Within rVV10, gamma-TeO2 (+2% uniaxial strain along [001], other dimensions held) (remark: doubtful: it relaxed to a cell whose proportions differ from the given one's by over 8%) is found to have an effective mass of electrons of 0.63 m₀.
Zr3ReAl3Si2 [P-62m] (+1% uniaxial strain along [0001]) was studied in GGA-PBEsol, where its V/N equals 17.0 Å3/atom.
Within SevenNet-l3i5 (machine-learned potential), Ba3Sr3Pb2SbGe3 [C2] (+2% biaxial strain in the (010) plane, other dimensions held) is found to have an energy relative to the unstrained structure of 5.593 meV/atom and a mean in-plane normal stress in the tension-positive convention of 1.189 GPa.
Zr3Ni4 [I4/mmm, tetragonal] was studied in EAM (force field) (remark: doubtful: it relaxed to a cell whose proportions differ from the given one's by over 8%), where its V/N equals 15.0 Å3/atom.
Within rev-vdW-DF2, Cu4STe3 [P4mm, tetragonal] is found to have an E_f of -0.09 eV per atom.
Within r²SCAN, Mg2TaO3 [C2/m, monoclinic] is found to have a mass density of 7.735 g/cm³, a mean nearest-neighbour (NN) spacing of 2.065 angstrom, a length of lattice vector a of 5.212 angstrom, a b-axis lattice constant of 9.546 angstrom, a c lattice constant of 2.867 angstrom and a β (conventional cell) of 123.3 degrees.
Cd2Be3S5 [I-4m2] was studied in revTPSS, where its harmonic mean of the directional hole effective masses equals 0.488 m₀.
KRbSe2O8F2 [P1] (-2% biaxial strain in the (010) plane) was studied in r²SCAN, where its V/N equals 16.0 Å3/atom.